First-principles data

PtCrMo<sub>2</sub>N (P4/mmm, no. 123); r²SCAN; states at Fermi level with spin-orbit coupling 0.75 per eV per atom
W<sub>3</sub>Nb (P4/mmm, no. 123); r²SCAN; states at Fermi level with spin-orbit coupling 0.37 per eV per atom; cohesive energy with spin-orbit coupling 7.33 eV/atom
IrMnBi<sub>2</sub>O<sub>8</sub> (Cmmm, no. 65); r²SCAN+U; states at Fermi level with spin-orbit coupling 0.25 per eV per atom
Pd<sub>6</sub>MgTe (P4/mmm, no. 123); r²SCAN; states at Fermi level with spin-orbit coupling 0.50 per eV per atom
Pu<sub>2</sub>UN<sub>4</sub> (Pbam, no. 55); r²SCAN; states at Fermi level with spin-orbit coupling 0.93 per eV per atom
ZnPt<sub>2</sub>RhBa<sub>8</sub> (P2/m, no. 10); r²SCAN; states at Fermi level with spin-orbit coupling 0.53 per eV per atom
Ag<sub>6</sub>SrSb<sub>2</sub> (P4/mmm, no. 123); r²SCAN; states at Fermi level with spin-orbit coupling 0.31 per eV per atom
Al<sub>2</sub>Ir<sub>2</sub>CoMnV<sub>2</sub> (P-4m2, no. 115); r²SCAN; states at Fermi level with spin-orbit coupling 0.51 per eV per atom; cohesive energy with spin-orbit coupling 5.26 eV/atom